tetragonal NbVF6 [I4/mmm], +1% uniaxial strain along [110], other dimensions held by HSE06 hybrid DFT -> total magnetic moment per atom 0.0 μB/atom
wurtzite-kesterite copper zinc silicon sulfide, +1.2% biaxial strain in the (100) plane by DFT-LDA -> theoretical E_gap 1.5 eV [experimental value: unstrained Cu2ZnSiS4 (wurtz-stannite, Pmn21): band gap 2.99 eV (indirect, E perpendicular to c, extrapolated to 0 K)]
hexagonal calcium zinc oxysulfide (CaZnOS) [P63mc], -1.5% uniaxial strain along [11-20] by r2SCAN meta-GGA -> static k value 10
cubic Pt3Cd [Pm-3m], -1.6% biaxial strain in the (001) plane by DFT (PBEsol) -> atomic volume 16 A^3/atom
cubic CaPdCu4 [F-43m] by DFT (PBEsol) -> Poisson's ratio νH in the Hill approximation 0.316, longitudinal sound velocity vl (polycrystalline) 4.844 km/s, polycrystalline shear wave velocity 2.511 km/s, elastic Debye temperature θD 346.2 K
monoclinic ordered Al1.5In0.5S3 [Cm], +3% biaxial strain in the (001) plane by SCAN+rVV10 -> elastic strain energy 10.52 meV per atom, average in-plane stress (tensile positive) 2.249 GPa
orthorhombic NbAl [Cmmm] by PBEsol+DMFT -> theoretical E_gap 0.0 eV
karelianite (vanadium sesquioxide), +2% biaxial strain in the (11-20) plane by r2SCAN meta-GGA (remark: doubtful) -> frequency of the lowest Γ-point optical mode (negative values denote imaginary frequencies) 186.2 cm^-1
monoclinic Ba2CdIn2O6 [C2/m] by r2SCAN meta-GGA (remark: without LO-TO splitting) -> maximum zone-center phonon frequency (no LO-TO splitting) 665 cm^-1
monoclinic Y4GaSi3 [Cm] by HSE06 hybrid DFT -> longitudinal sound velocity vl (polycrystalline) 6.125 km/s, polycrystalline shear wave velocity 3.774 km/s, elastic Debye temperature θD 441.4 K
tetragonal ordered AlP0.4As0.6 [I-4m2], at 3 GPa by r2SCAN+D4 -> frequency of the lowest Γ-point optical mode (negative values denote imaginary frequencies) 80.31 cm^-1, one-third of the trace of the high-frequency dielectric tensor 7.751, orientationally averaged refractive index in the long-wavelength limit 2.784
HfRuRhIn [F-43m] by WC -> E_form -0.6 eV atom⁻¹
cubic TiPtSi [F-43m], at 6 GPa by DD-r2SCANH -> theoretical smallest direct gap 2.458 eV
tetragonal CuAgHgSnS4 [I-4], +0.75% biaxial strain in the (001) plane by r2SCAN meta-GGA -> (001) out-of-plane strain -1.111 %
tetragonal thallium lead iodide (TlPbI3) [I4/mcm] by r2SCAN meta-GGA -> frequency of the lowest Γ-point optical mode (negative values denote imaginary frequencies) -31.40 cm^-1
Fr2MoAgCl6 [Fm-3m], on the lattice of Fr2MoAgBr6 by HSE06 hybrid DFT -> theoretical E_gap 2.3 eV